DFT results

* BaPb5O6 in C2/m, #12: MACE-MPA-0 (machine-learned potential) (remark: without LO-TO splitting) highest phonon wavenumber at q = 0 (without LO–TO splitting) 368 cm^-1
* HfCo7 in P-6m2, #187: MACE-MPA-0 (machine-learned potential) (remark: without LO-TO splitting) highest phonon wavenumber at q = 0 (without LO–TO splitting) 247 cm^-1
* Sr2CuO2I in R-3m: SevenNet-l3i5 (machine-learned potential) (remark: without LO-TO splitting) highest phonon wavenumber at q = 0 (without LO–TO splitting) 608 cm^-1
* Ba3Sb2Si2 in Immm, #71: PET-OMat-S (machine-learned potential) (remark: without LO-TO splitting) highest phonon wavenumber at q = 0 (without LO–TO splitting) 321 cm^-1
* IrC6N6H3 in P-31m, #162: PET-OMat-S (machine-learned potential) (remark: without LO-TO splitting) highest phonon wavenumber at q = 0 (without LO–TO splitting) 2308 cm^-1
* CsGeO6Br in P312, #149: DFT (PBEsol) (remark: without LO-TO splitting) highest phonon wavenumber at q = 0 (without LO–TO splitting) 675 cm^-1
* CS14 in R-3m, #166, at 6 GPa: PBEsol+D3(BJ) (remark: without LO-TO splitting) highest phonon wavenumber at q = 0 (without LO–TO splitting) 1520 cm^-1
* Pb2CdO3 in I4/mmm: SevenNet-l3i5 (machine-learned potential) (remark: without LO-TO splitting) highest phonon wavenumber at q = 0 (without LO–TO splitting) 405 cm^-1
* Sc5Ir4Pd in P4/mmm, #123: MACE-MPA-0 (machine-learned potential) (remark: without LO-TO splitting) highest phonon wavenumber at q = 0 (without LO–TO splitting) 301 cm^-1
* Fe2PtCoNi4 in P4/mmm, #123: DFT (LDA) (remark: without LO-TO splitting) highest phonon wavenumber at q = 0 (without LO–TO splitting) 278 cm^-1
* Sr2Fe3O3S2 in Pbam, #55: PET-OMat-S (machine-learned potential) (remark: doubtful: it relaxed to a cell whose proportions differ from the given one's by over 8%; without LO-TO splitting) highest phonon wavenumber at q = 0 (without LO–TO splitting) 530 cm^-1
* ordered MgZr0.5Ti0.5N2 in P2/m, #10: SevenNet-0 (machine-learned potential) (remark: without LO-TO splitting) highest phonon wavenumber at q = 0 (without LO–TO splitting) 637 cm^-1